Formula & Space group & System & Method & Calculated energy band gap [eV] \\
\hline
TiNb2C & P6_3/mmc, no. 194 & (10-10) surface, 10.6 Å thick film & HISS & 0.00 \\
MoSeTe & Imm2, no. 44 & - & HISS & 1.28 \\